First-principles data

* RhPtTe2 (space group Amm2): DFT (r2SCAN) mean interband ε2 from 800 to 2500 nm 31
* Au8Fe (space group I4/mmm): DFT (r2SCAN) net magnetic moment 0.0 μB per atom
* MnCeCsSe3 (space group Cmcm): r2SCAN+rVV10 largest spin moment within a sphere 4.17 μB, best other order less best altermagnet -12 meV per magnetic atom
* (H3O)Cl·H2O (space group P21/c): r2SCAN+rVV10 mean Bader basin volume (O) 17.8 Å³, mean Bader basin volume (H) 1.7 Å³, mean Bader basin volume (Cl) 31.4 Å³
* MgPdSn (space group F-43m): DFT (r2SCAN) unscreened plasma energy of free electrons 7.57 eV, lowest plasmon 2.72 eV, width of clear window above plasmon 0.00 eV, plasmonic quality −ε1/ε2 at 633 nm 4.4, sunlight absorbed by an opaque piece 20 %, daylight through a 10 nm film 68 %
* PbGe(BO3)2 (space group R-3): DFT (r2SCAN) mean Bader charge (Pb) 1.53 e, mean Bader charge (Ge) 2.64 e, mean Bader charge (B) 2.42 e, mean Bader charge (O) -1.50 e
* Sn4SbTe3 (space group I4/mmm): r2SCAN+rVV10 states at the Fermi level per eV per atom of its element (Sn 5s) 0.16, states at the Fermi level per eV per atom of its element (Sn 5p) 0.19, states at the Fermi level per eV per atom of its element (Sb 5s) 0.043, states at the Fermi level per eV per atom of its element (Sb 5p) 0.86, states at the Fermi level per eV per atom of its element (Te 5s) 0.018, states at the Fermi level per eV per atom of its element (Te 5p) 0.28
* Ti5NbIr6 (space group Immm): DFT (r2SCAN) states at the Fermi level per eV per atom of its element (Ti 3d) 0.54, states at the Fermi level per eV per atom of its element (Nb 4d) 0.86, states at the Fermi level per eV per atom of its element (Ir 5d) 0.22
* NiY3B7 (space group Cmcm): DFT (r2SCAN) colour CIELAB (L*) 71, colour CIELAB (a*) -1, colour CIELAB (b*) 3, colour CIELAB (C*) 3
* VFe4Al3 (space group P4/mmm): DFT (r2SCAN) mean Bader basin volume (V) 9.1 Å³, mean Bader basin volume (Fe) 16.7 Å³, mean Bader basin volume (Al) 6.5 Å³
* FeBO3 (ferric borate) (space group P21/c): r2SCAN+U net magnetic moment 0.0 μB per atom
* VAl2Ac3O9 (space group P-3m1): r2SCAN+U shifted to the HSE06 gap onset of direct absorption at 1 per μm 3.08 eV, computed onset above band gap 0.19 eV, onset of direct absorption at 10 per μm 6.30 eV, direct absorption at 589 nm 0.00 per μm, efficiency of an ideal solar cell 0.5 μm thick by direct absorption 1.4 %
* Hg2Sr (space group P6/mmm): DFT (r2SCAN) mean Bader charge (Sr) 1.42 e, mean Bader charge (Hg) -0.71 e
* C16H26Cl2CoN2O2 (space group P-1): r2SCAN+rVV10 hole mass (at 22° from [110]) 4.8 m_e, hole mass (at 13° from c) 5.5 m_e, hole mass (at 21° from the normal to the bc plane) 10 m_e
* CuPt12Co3 (space group P4/mmm): DFT (r2SCAN) states at the Fermi level per eV per atom of its element (Co 3d) 0.59, states at the Fermi level per eV per atom of its element (Pt 5d) 0.83, states at the Fermi level per eV per atom of its element (Cu 3d) 0.32
* Pr2C3N6 (space group C2/m): DFT (r2SCAN) distance to the next valence band 0.35 eV
* NbVIr6 (space group P-6m2): DFT (r2SCAN) bulk modulus 342 GPa
* AgS2 (space group P2/c): DFT (r2SCAN) volume 21 Å³ per atom
* Bi4O4ICl3 (space group P4mm): r2SCAN+rVV10 electrons per atom (filled shells, Bi 6s) 1.8, band centre from the valence band top (filled shells, Bi 6s) -9.16 eV, electrons per atom (filled shells, Bi 6p) 1.4, band centre from the valence band top (filled shells, Bi 6p) -4.22 eV, electrons per atom (filled shells, O 2p) 5.0, band centre from the valence band top (filled shells, O 2p) -3.51 eV
* GeTeSe (space group P21/m): r2SCAN+rVV10 field gradient Vzz (Ge) -5.25 ×10²¹ V/m², field gradient's asymmetry (Ge) 0.28, quadrupole coupling size (Ge) 24.9 MHz, highest NQR line (Ge) 4.12 MHz, field gradient Vzz (Te) -69.0 ×10²¹ V/m², field gradient's asymmetry (Te) 0.03
* MgCsH3 (space group R-3m): r2SCAN shifted to the HSE06 gap onset of direct absorption at 1 per μm 4.44 eV, computed onset above band gap 0.76 eV, onset of direct absorption at 10 per μm 5.30 eV, direct absorption at 589 nm 0.00 per μm, efficiency of an ideal solar cell 0.5 μm thick by direct absorption 0.0 %
* GaPdSc4 (space group Cm): DFT (r2SCAN) nearest neighbours (Sc–Pd) 2.72 Å, nearest neighbours (Pd–Ga) 2.73 Å, nearest neighbours (Sc–Ga) 2.78 Å
* ZnAuPd2 (space group P4/mmm): DFT (r2SCAN) formation energy -0.4 eV per atom
* ZnIr5Sc2Si2 (space group P4/mbm): DFT (r2SCAN) states at the Fermi level 0.24 per eV per atom